Calculated properties

According to r2SCAN-D4//ωB97X-D3(BJ), the gas-phase dissociation AlMe2Et → AlMe2 + C2H5 (remark: not checked against measurements) has a bond dissociation energy (BDE) at 0 K of 2.97 eV.
According to PBE0-D3(BJ)//ωB97X-D3(BJ), the gas-phase dissociation AlMe2(NHtBu) → AlMe2 + NHtBu (remark: not checked against measurements) has a bond dissociation energy (BDE) at 0 K of 4.15 eV.
According to PBE0-D3(BJ)//ωB97X-D3(BJ), the BBr + H channel of gas-phase BHBr dissociation (remark: not checked against measurements) has a bond dissociation energy (BDE) at 0 K of 2.94 eV.
According to PBE0-D3(BJ)//ωB97X-D3(BJ), bond scission in a free YCl2(SH) molecule to form YCl2 and SH (remark: not checked against measurements) has a bond dissociation energy (BDE) at 0 K of 3.98 eV.
According to r2SCAN-D4//ωB97X-D3(BJ), the CBrI2 + Cl channel of gas-phase CClBrI2 dissociation (remark: not checked against measurements) has a bond dissociation energy (BDE) at 0 K of 2.64 eV.
At the CCSD(T)//ωB97X-D3(BJ) level, the ZnBr + H channel of gas-phase ZnHBr dissociation (remark: not checked against measurements) shows a bond dissociation energy (BDE) at 0 K of 3.37 eV.
At the ωB97M-V//ωB97X-D3(BJ) level, the gas-phase dissociation Ru(allyl)Cl(CO)3 → RuCl(CO)3 + allyl (remark: not checked against measurements) shows a bond dissociation energy (BDE) at 0 K of 2.56 eV.
According to PBE0-D3(BJ)//ωB97X-D3(BJ), the CF2Br + I channel of gas-phase CF2BrI dissociation (remark: not checked against measurements) has a bond dissociation energy (BDE) at 0 K of 1.99 eV.
According to B2GP-PLYP-D3(BJ)//ωB97X-D3(BJ), bond scission in a free MoO(NH2) molecule to form MoO and NH2 (remark: not checked against measurements) has a bond dissociation energy (BDE) at 0 K of 4.07 eV.
According to r2SCAN-D4//ωB97X-D3(BJ), the CBr3 + I channel of gas-phase CBr3I dissociation (remark: not checked against measurements) has a bond dissociation energy (BDE) at 0 K of 1.44 eV.
According to B2GP-PLYP-D3(BJ)//ωB97X-D3(BJ), the HfCl3(NH3) + Cl channel of gas-phase HfCl4(NH3) dissociation (remark: not checked against measurements) has a bond dissociation energy (BDE) at 0 K of 5.23 eV.
According to ωB97M-V//ωB97X-D3(BJ), the gas-phase dissociation AsH2(NEt2) → AsH2 + NEt2 (remark: not checked against measurements) has a bond dissociation energy (BDE) at 0 K of 2.18 eV.
According to B2GP-PLYP-D3(BJ)//ωB97X-D3(BJ), the gas-phase dissociation Zr(MeCp)(OMe) → Zr(OMe) + MeCp (remark: not checked against measurements; spin-contaminated) has a bond dissociation energy (BDE) at 0 K of 4.60 eV.
At the r2SCAN-D4//ωB97X-D3(BJ) level, the dissociation of gaseous Sb(SiH3) into Sb and SiH3 (remark: not checked against measurements) shows a bond dissociation energy (BDE) at 0 K of 2.16 eV.
According to ωB97M-V//ωB97X-D3(BJ), the gas-phase dissociation Rh(allyl)(CO) → Rh(CO) + allyl (remark: not checked against measurements; unsure, as CCSD(T) disagrees) has a bond dissociation energy (BDE) at 0 K of 2.71 eV.
According to ωB97M-V//ωB97X-D3(BJ), the CF2ICFI + F channel of gas-phase CF2ICF2I dissociation (parent molecule: tetrafluoro-1,2-diiodoethane) (remark: not checked against measurements) has a bond dissociation energy (BDE) at 0 K of 4.84 eV.
At the r2SCAN-D4//ωB97X-D3(BJ) level, the HfCl2(NC4H8) + Cl channel of gas-phase HfCl3(NC4H8) dissociation (ligand: pyrrolidino) (remark: not checked against measurements) shows a bond dissociation energy (BDE) at 0 K of 5.30 eV.
According to PBE0-D3(BJ)//ωB97X-D3(BJ), the OF + F channel of gas-phase OF2 dissociation (remark: not checked against measurements) has a bond dissociation energy (BDE) at 0 K of 1.54 eV.
According to r2SCAN-D4//ωB97X-D3(BJ), the SiCl(NH2) + Cl channel of gas-phase SiCl2(NH2) dissociation (remark: not checked against measurements) has a bond dissociation energy (BDE) at 0 K of 3.00 eV.
At the B2GP-PLYP-D3(BJ)//ωB97X-D3(BJ) level, the gas-phase dissociation Nb(NtBu)(OH)2 → Nb(OH)2 + NtBu (remark: not checked against measurements) shows a bond dissociation energy (BDE) at 0 K of 5.44 eV.
According to r2SCAN-D4//ωB97X-D3(BJ), the gas-phase dissociation SnFI → SnI + F (remark: not checked against measurements) has a bond dissociation energy (BDE) at 0 K of 4.98 eV.
According to r2SCAN-D4//ωB97X-D3(BJ), the gas-phase dissociation CrO2H(OiPr) → Cr(O)H(OiPr) + O (remark: not checked against measurements; the double hybrid and the other functionals disagree) has a bond dissociation energy (BDE) at 0 K of 5.39 eV.
According to B2GP-PLYP-D3(BJ)//ωB97X-D3(BJ), the Hf(GeH3)Cl2 + Cl channel of gas-phase Hf(GeH3)Cl3 dissociation (remark: not checked against measurements) has a bond dissociation energy (BDE) at 0 K of 5.46 eV.
According to CCSD(T)//ωB97X-D3(BJ), the Ru(CO) + I channel of gas-phase RuI(CO) dissociation (remark: not checked against measurements; includes a large, rough spin-orbit shift; a ground state's spin is unsure) has a bond dissociation energy (BDE) at 0 K of 2.50 eV.
According to B2GP-PLYP-D3(BJ)//ωB97X-D3(BJ), the gas-phase dissociation RuMeCl3 → RuCl3 + CH3 (remark: not checked against measurements; a ground state's spin is unsure) has a bond dissociation energy (BDE) at 0 K of 2.19 eV.
According to ωB97M-V//ωB97X-D3(BJ), the gas-phase dissociation ZrCl(OMe)3 → ZrCl(OMe)2 + OCH3 (remark: not checked against measurements) has a bond dissociation energy (BDE) at 0 K of 4.84 eV.
According to B2GP-PLYP-D3(BJ)//ωB97X-D3(BJ), the TiI + O channel of gas-phase TiOI dissociation (remark: not checked against measurements) has a bond dissociation energy (BDE) at 0 K of 7.26 eV.
At the r2SCAN-D4//ωB97X-D3(BJ) level, the InH2(C2H4) + H channel of gas-phase InH3(C2H4) dissociation (remark: not checked against measurements) shows a bond dissociation energy (BDE) at 0 K of 2.80 eV.
According to PBE0-D3(BJ)//ωB97X-D3(BJ), the gas-phase dissociation AlHMeCl → AlHMe + Cl (remark: not checked against measurements) has a bond dissociation energy (BDE) at 0 K of 5.08 eV.
At the r2SCAN-D4//ωB97X-D3(BJ) level, the InO + Br channel of gas-phase InOBr dissociation (remark: not checked against measurements) shows a bond dissociation energy (BDE) at 0 K of 2.88 eV.
According to PBE0-D3(BJ)//ωB97X-D3(BJ), the gas-phase dissociation Si(nBu)F3 → Si(nBu)F2 + F (remark: not checked against measurements) has a bond dissociation energy (BDE) at 0 K of 6.78 eV.
At the B2GP-PLYP-D3(BJ)//ωB97X-D3(BJ) level, the SiBr + I channel of gas-phase SiBrI dissociation (remark: not checked against measurements) shows a bond dissociation energy (BDE) at 0 K of 2.89 eV.